First-principles data

[CCSD(T)//ωB97X-D3(BJ)] gaseous InMe2(tBu), name: (tert-butyl)dimethylindium (remark: not checked against measurements): vertical ionization energy = 8.07 eV, adiabatic ionization energy = 7.15 eV, adiabatic electron affinity = 0.47 eV, anion vertical detachment energy = 1.13 eV
[CCSD(T)//ωB97X-D3(BJ)] gaseous TaMeCl4, name: tetrachloro(methyl)tantalum (remark: not checked against measurements): vertical ionization energy = 10.89 eV, adiabatic ionization energy = 9.10 eV, vertical electron affinity = 1.91 eV, adiabatic electron affinity = 2.21 eV, anion vertical detachment energy = 2.45 eV
[CCSD(T)//ωB97X-D3(BJ)] gaseous La(NHMe)3, name: tris(methylamido)lanthanum (remark: not checked against measurements): vertical ionization energy = 7.52 eV, adiabatic ionization energy (the cation is rearranged) = 6.98 eV, adiabatic electron affinity = 0.25 eV, anion vertical detachment energy = 0.37 eV
[PBE0-D3(BJ)//ωB97X-D3(BJ)] gaseous Cr(CO)5(PH3), name: pentacarbonyl(phosphine)chromium (remark: not checked against measurements; the double hybrid and the other functionals disagree): vertical ionization energy = 8.00 eV, adiabatic ionization energy = 7.67 eV
[CCSD(T)//ωB97X-D3(BJ)] gaseous P(CF3)2, name: bis(trifluoromethyl)phosphorus (remark: not checked against measurements): vertical ionization energy = 10.74 eV, adiabatic ionization energy (the cation is rearranged) = 8.61 eV, vertical electron affinity = 2.57 eV, adiabatic electron affinity = 2.83 eV, anion vertical detachment energy = 3.09 eV
[B2GP-PLYP-D3(BJ)//ωB97X-D3(BJ)] gaseous SeH(NiPr2), name: (diisopropylamido)hydridoselenium (remark: not checked against measurements): vertical ionization energy = 8.16 eV, adiabatic electron affinity (the anion is in loosely held pieces) = 0.57 eV, anion vertical detachment energy (the anion is in loosely held pieces) = 2.44 eV